compound  case  method  remark  result
a-InGaZnO4 (cooling rate 3 K/ps)  Zn atom (bonded to 4 O; 2.53 Å from the defect) at interstitial H (charge -1; as a hydroxyl; nearest metals Ga at 2.4 Å, Ga at 2.5 Å, Zn at 2.5 Å, Ga at 2.8 Å and In at 2.8 Å)  LAK on r2SCAN geometries  such values missed their lab check; a learned potential made the glass; the structure isn't a minimum in HSE06; metals trap two of the electrons, and in HSE06 such forms are almost never as stable as charge +1; includes a lasting rearrangement of the glass; the sign means little, as η is near 1  QCC C_Q for Zn-67 23.9 MHz
amorphous In-Ga-Zn oxide (In:Ga:Zn = 5:1:6)  Zn atom (bonded to 4 O; 2.62 Å from the defect) at an O vacancy (charge +2; the missing O was bonded to 1 In, 1 Ga and 2 Zn; nearest metals In at 2.2 Å, Zn at 2.6 Å, Zn at 2.8 Å, Ga at 2.9 Å and Zn at 3.0 Å)  HSE06 on r2SCAN geometries  such values missed their lab check; a learned potential made the glass; the structure isn't a minimum in HSE06  QCC C_Q for Zn-67 40.4 MHz
amorphous ternary oxide containing indium and zinc in a mole ratio of 1 to 3  Zn atom (bonded to 4 O; 2.53 Å from the defect) at interstitial H (charge -1; as a hydroxyl; nearest metals Zn at 2.3 Å, Zn at 2.5 Å, Zn at 2.6 Å, In at 2.7 Å and Zn at 3.0 Å)  HSE06 on r2SCAN geometries  such values missed their lab check; a learned potential made the glass; it may ionize in a larger cell; metals trap two of the electrons, and in HSE06 such forms are almost never as stable as charge +1  QCC C_Q for Zn-67 21.1 MHz
amorphous ternary oxide containing indium and zinc in a mole ratio of 1 to 1  Zn atom (bonded to 4 O; 3.85 Å from the defect) at interstitial H (charge +1; as a hydroxyl; nearest metals In at 2.5 Å, In at 2.7 Å, In at 2.7 Å, Zn at 2.8 Å and Zn at 2.9 Å)  r2SCAN meta-GGA  such values missed their lab check; a learned potential made the glass; includes a lasting rearrangement of the glass  QCC C_Q for Zn-67 11.5 MHz; quadrupolar asymmetry 0.56
amorphous In-Ga-Zn oxide (In:Ga:Zn = 1:1:4)  Zn atom (bonded to 4 O; 3.29 Å from the defect) at interstitial H (charge +1; as a hydroxyl; nearest metals Zn at 2.3 Å, Ga at 2.4 Å, Ga at 2.7 Å, Zn at 2.8 Å and Zn at 3.2 Å)  r2SCAN meta-GGA  such values missed their lab check; a learned potential made the glass; includes a lasting rearrangement of the glass  QCC C_Q for Zn-67 39.5 MHz; quadrupolar asymmetry 0.26
amorphous InGaZnO_x (In/Ga/Zn molar ratio 1/1/2)  Zn atom (bonded to 5 O at 2.00 to 2.25 Å), defect-free, melt-quenched sample 4  HSE06 on r2SCAN geometries  such values missed their lab check; a learned potential made the glass  QCC C_Q for Zn-67 -10.0 MHz
amorphous In-Ga-Zn oxide (In:Ga:Zn = 2:1:1)  Zn atom (bonded to 3 O and 1 H; to 4 O without the defect; 1.78 Å from the defect) at an O vacancy holding one H (charge +1; as H on metal; the missing O was bonded to 2 Ga and 1 Zn; nearest metals Ga at 1.9 Å, Zn at 1.9 Å, Ga at 2.4 Å, Ga at 2.4 Å and Ga at 3.4 Å)  r2SCAN meta-GGA  such values missed their lab check; a learned potential made the glass; the sign means little, as η is near 1  QCC C_Q for Zn-67 -17.1 MHz; quadrupolar asymmetry 0.97
amorphous In-Zn oxide (In:Zn = 1:2)  Zn atom (bonded to 4 O; 2.65 Å from the defect) at interstitial H (charge +1; as a hydroxyl; nearest metals Zn at 2.4 Å, Zn at 2.6 Å, Zn at 2.6 Å, Zn at 2.6 Å and Zn at 2.7 Å)  LAK on r2SCAN geometries  such values missed their lab check; a learned potential made the glass; the structure isn't a minimum in HSE06  QCC C_Q for Zn-67 -10.1 MHz
amorphous ternary oxide containing indium and zinc in a mole ratio of 2 to 1  Zn atom (bonded to 4 O at 1.92 to 2.05 Å), defect-free, melt-quenched sample 1  r2SCAN meta-GGA  such values missed their lab check; a learned potential made the glass  QCC C_Q for Zn-67 -19.2 MHz; quadrupolar asymmetry 0.79
amorphous Ga-Zn oxide (Ga:Zn = 5:1)  Zn atom (bonded to 4 O; to 5 O without the defect; 2.77 Å from the defect) at interstitial H (charge -1; as a hydroxyl; nearest metals Ga at 2.3 Å, Zn at 2.8 Å, Ga at 3.0 Å, Ga at 3.1 Å and Ga at 3.1 Å)  HSE06 on r2SCAN geometries  such values missed their lab check; a learned potential made the glass; metals trap two of the electrons, and in HSE06 such forms are almost never as stable as charge +1  QCC C_Q for Zn-67 18.7 MHz
amorphous InGaZnO_x (In/Ga/Zn molar ratio 3/1/2)  Zn atom (bonded to 5 O at 1.96 to 2.21 Å), defect-free, melt-quenched sample 4  HSE06 on r2SCAN geometries  such values missed their lab check; a learned potential made the glass  QCC C_Q for Zn-67 -21.2 MHz
amorphous In-Ga-Zn oxide (In:Ga:Zn = 1:3:6)  Zn atom (bonded to 4 O at 1.95 to 2.05 Å), defect-free, quenched sample 2  HSE06 on r2SCAN geometries  such values missed their lab check; a learned potential made the glass; the sign means little, as η is near 1  QCC C_Q for Zn-67 -7.1 MHz